Computed values

When Gd-doped wurtzite GaN with Gd on 16.7% of cation sites (film orientation (0001), +3% biaxial strain, single quasi-random Ga$_{40}$Gd$_8$N$_{48}$ supercell, lowest unconstrained path located for switching 48 formula units) is calculated with PBEsol (remark: not checked against measurements), the switching barrier is 71.3 meV per formula unit.

We ran rev-vdW-DF2//r²SCAN+rVV10 on the removal of one surface atom as SiCl2(g) on H-terminated Si(110) (one H per top Si atom) with 4.8 H per nm² replaced by Cl (1.25 nm² surface cell) (remark: not checked against measurements; an upper bound) and found that its removal energy (at the easiest site found, with any ligands taken from the surface) is 4.68 eV.

When an O atom (bonded to 1 In, 1 Ga and 1 Zn; 3.06 Å from the defect) at interstitial H (charge -1; as a hydroxyl; nearest metals Zn at 2.3 Å, Ga at 2.3 Å, In at 2.5 Å, Ga at 2.8 Å and In at 2.8 Å) in a-InGaZnO$_4$ (cooling rate 3 K/ps) is calculated with LAK on r²SCAN geometries (remark: such values missed their lab check; a learned potential made the glass; it may ionize in a larger cell; metals trap two of the electrons, and in HSE06 such forms are almost never as stable as charge +1), the quadrupole coupling C_Q of ¹⁷O is 5.10 MHz.

We ran B2GP-PLYP-D3(BJ)//ωB97X-D3(BJ) on the gas-phase ion-pair formation e⁻ + GeCpCl3 → GeCl3⁻ + Cp⁺ + e⁻ (remark: not checked against measurements) and found that its thermochemical threshold energy at 0 K is 7.07 eV.

When N on the O site in monoclinic ZrO$_2$ (4e site, 3×Zr + 1×O coordination, d$_{avg}$ = 2.21 Å, μ$_i$ = μ$_i$(pure element)) is calculated with HSE06 (remark: an unsure finite-size correction; not checked against measurements), the formation energy with Fermi level at valence band top (charge +5) is -1.97 eV.

We ran ωB97M-V//ωB97X-D3(BJ) on the gas-phase dissociative ionization e⁻ + SiH3(CH2tBu) → SiH2(CH2tBu) + H⁺ + 2 e⁻ (remark: not checked against measurements) and found that its thermochemical threshold energy at 0 K is 17.40 eV.

When the reaction Ru(C5H5)(CO)2* + H2 → RuH(CO)2* + CpH on amorphous SiO2 with 4.1 OH per nm², carrying the product of O-H* + RuCpEt(CO)2 → O-Ru(C5H5)(CO)2* + C2H6 (lateral cell area 1.45 nm², under 10 Pa of gas) is calculated with transition-state theory on ωB97M-V//r²SCAN+rVV10 (remark: not checked against measurements; one patch of a glass that a learned potential made; the precursor's own reaction is doubtful; the slab has a lower form; with estimated vibrations), the log10 of the rate constant of the reaction from the adsorbed state in s⁻¹ (250 °C) is -5.6.

When an O vacancy near the interface of HfO2/SiO2 on Si(001) (1.1 Å into the amorphous HfO2 from interface 2, the first interface of SiO2 with HfO2, total charge 0, reaction: the O vacancy + H2 → 2 H on its cations) is calculated with HISS (remark: one path at one site in one model; the start was held apart, and is no minimum; the H2 is bound to the site; not checked against measurements), the energy of the initial state relative to the neutral site alone and H2 in the gas is 0.84 eV.

When a Hf atom (bonded to 5 O at 2.00 to 2.14 Å and 1 F at 2.06 Å; bonded to the added F; 3.1 Å into the amorphous HfO2 from the electrode's outer plane) at interstitial F (2.5 Å into the amorphous HfO2 from the electrode's outer plane) in a stack of amorphous HfO$_2$ capacitor with TiN(001) electrodes and 5.2 excess O atoms per nm² is calculated with PBEsol ΔSCF on r²SCAN geometries (remark: atoms' shifts narrowly missed their lab check; one small model of the interface; the stack has a lower, rebuilt form; includes a wider rearrangement of the stack; atoms move off their sites; the shift's zero is unsure by a few tenths of an eV; the frozen core made Hf's shifts 21% too large in test molecules), the core-level Hf 4f binding-energy shift (relative to the mean line 3 to 5.5 Å from the metal in the amorphous HfO2 without the defect) is -0.13 eV, the initial-state part of the Hf 4f shift (relative to the mean line 3 to 5.5 Å from the metal in the amorphous HfO2 without the defect) is -0.22 eV and the final-state (screening) part of the Hf 4f shift (relative to the mean line 3 to 5.5 Å from the metal in the amorphous HfO2 without the defect) is 0.09 eV.

When B-doped wurtzite AlN with B on 16.7% of cation sites ((0001) epitaxial film, +2% biaxial strain, alloy modeled by one Al$_{40}$B$_8$N$_{48}$ SQS) is calculated with LDA (remark: the same calculation in r2SCAN+rVV10 missed its lab check), the electromechanical coupling kt² is 11.5 %.

We ran HSE06 on r²SCAN geometries on an O atom (bonded to 1 In and 2 Ga; 3.10 Å from the defect) at interstitial H (charge -1; as a hydroxyl; nearest metals Ga at 2.3 Å, Ga at 2.4 Å, In at 2.6 Å, Ga at 2.8 Å and Ga at 3.0 Å) in amorphous In-Ga oxide (In:Ga = 1:5) (remark: such values missed their lab check; a learned potential made the glass; metals trap two of the electrons, and in HSE06 such forms are almost never as stable as charge +1) and found that its quadrupole coupling C_Q of ¹⁷O is 4.85 MHz.

When the aqueous equilibrium [Ba(H2O)9]²⁺ + NO3⁻ ⇌ [Ba(NO3)(H2O)8]⁺ + H2O (ligand, in any protonation state: nitrate) is calculated with LC-ωPBE-D3(BJ)/SMD//B3LYP-D4 with no outer waters (remark: the same calculation in ωB97M-V/SMD missed its lab check; the method's mean absolute error on like measurements is 8.8 log units), the log10 of the binding constant at 25 °C is -1.1.

When a Cl atom (bonded to Al, and to Mg of the surface) of intact adsorbed AlMe2Cl on clean (100)-oriented MgO surface (surface coverage 0.71 nm⁻²) is calculated with r²SCAN ΔSCF on r²SCAN+rVV10 geometries (remark: not checked against measurements), the core-level Cl 2p3/2 binding-energy shift (relative to Cl bonded to Al in gaseous AlMe2Cl) is -2.00 eV, the initial-state part of the Cl 2p3/2 shift (relative to Cl bonded to Al in gaseous AlMe2Cl) is -0.96 eV and the final-state (screening) part of the Cl 2p3/2 shift (relative to Cl bonded to Al in gaseous AlMe2Cl) is -1.04 eV.

When the reaction of MoO$_2$I$_2$ with HCOOH to form MoO$_2$(HCOO)I and HI in the gas phase is calculated with ωB97X-D3(BJ), the Mo-I distance (reacting bond in the first reactant) is 2.57 Å, the Mo-I Mayer bond order (reacting bond in the first reactant) is 1.12, the Hirshfeld charge on the Mo in the first reactant is 0.75 e, the H-O distance (reacting bond in the second reactant) is 0.97 Å and the H-O Mayer bond order (reacting bond in the second reactant) is 0.95.

We ran r²SCAN with semicore states on an O atom (bonded to 4 In at 2.12 to 2.19 Å) in amorphous indium gallium zinc oxide with an atomic ratio of In:Ga:Zn = 5:1:3 (sample 4, generated by quenching, no defect introduced) (remark: such values missed their lab check; a learned potential made the glass) and found that its quadrupole coupling C_Q of ¹⁷O is 2.60 MHz.

When Al(N(CH3)2)Cl2 adsorbed on Al-terminated Al3Ti(110) is calculated with RPBE//rev-vdW-DF2 (remark: the same calculation in rev-vdW-DF2 missed its lab check on binding energies), the harmonic free energy of adsorption at 10 Pa (200 °C) is 0.14 eV, the harmonic free energy of adsorption at 10 Pa (300 °C) is 0.42 eV and the harmonic free energy of adsorption at 10 Pa (400 °C) is 0.70 eV.

We ran ωB97M-V/SMD//B3LYP-D4 on the aqueous cleavage of the Si-O bond of Si(OH)3-OHf(OH)3 (a cluster model of a silicate of Hf) by OH⁻ (3 further explicit waters, etchant at 1 mol/L, associative path) (remark: this method missed its lab check; the change with temperature is unreliable; the metal has fewer neighbors than in many solids, so may react far more easily than its film; the metal may hold too few waters; forms with a further bridge, which can be much lower, were left out) and found that its Gibbs energy barrier at 80 °C (largest rise from the reactants or any minimum reached first) is 78.9 kJ/mol and its log10 of the Eyring rate per bond in s⁻¹ (80 °C, 1 mol/L of etchant) is 1.2.

When one CH4 molecule in a-SiOCN (11 at.% H, Si$_{40}$O$_{40}$N$_{18}$C$_{10}$H$_{14}$ supercell) (most favorable site in one cell, center to nearest glass atom 2.76 Å before insertion, shortest contact after insertion 2.24 Å for H–H) is calculated with PBE0-D3(BJ) on r²SCAN+rVV10 geometries (remark: not checked against measurements; the glass is a bond-switching model), the solution energy (from the free gas, negative if bound) is -0.41 eV.

When a free-standing [110] NW (diameter 1.25 nm) of NbP [#109] (36 atoms/cell, cell formula Nb$_{18}$P$_{18}$) is calculated with PBEsol + non-self-consistent spin-orbit coupling on rescaled r²SCAN geometries (remark: partly reconstructed from the ideal cut; functionals differ widely on its moments; its moments gain little, and may vanish with more k-points), the density of states at the Fermi level is 0.473 states/(eV atom).

When CH$_3$Br on the (321) surface of molybdenum is calculated with RPBE//rev-vdW-DF2 (remark: the same calculation in rev-vdW-DF2 missed its lab check), the adsorption energy (negative if bound) is -0.41 eV and the formation energy (against CH4(g), HBr(g) and H2(g)) is 0.43 eV.

When interstitial C at the metastable form of the coincidence interface of C54 TiSi2(001) with N-terminated wurtzite AlN(000-1) (one solute atom per 0.79 nm², matched at 4:9 surface cells, rotated by 0.1°, AlN strained by 2.5% and 1.9%, with a the shortest axis and c the longest) is calculated with r²SCAN (remark: not checked against measurements; an idealized interface, with no sites tried inside the AlN; the clean interface may be only metastable; the fracture surfaces are metastable; may not be fully relaxed; the conductor would break within itself first), the free-surface segregation energy from an interstitial site in bulk TiSi2 (negative if bound) (solute on the TiSi2 fracture surface) is -2.38 eV.

We ran r²SCAN+rVV10 on In+Nb co-substituted HfO$_2$ with the tetragonal P42/nmc structure (cation-site fractions: 12.5% In, 12.5% Nb) (no applied stress, one SQS realization with cell contents Hf$_{24}$In$_4$Nb$_4$O$_{64}$) (remark: the tetragonal cell is distorted, and is tetragonal only on average) and found that its effective coordination number of O is 3.1 and its mean bond length of O is 2.105 Å.

When Cl atom adsorbed on the clean Cu(100) surface (coverage of 0.99 nm⁻²) is calculated with rev-vdW-DF2, the shortest bond from adsorbate Cl to surface Cu is 2.48 Å.

When anatase-type TiO$_2$ containing 2 interstitial Li and 2 Ti-site Al for every 8 formula units (lowest in energy of the arrangements tried, relaxed to σ$_{ij}$ = 0, P$\bar{4}$m2 space group, indexed on the ideal anatase cell with a ≤ b) is calculated with r²SCAN+rVV10 (remark: not checked against measurements), the lattice constant a is 3.783 Å, the lattice constant b is 3.783 Å, the lattice constant c is 9.324 Å and the volume per formula unit is 33.36 Å³.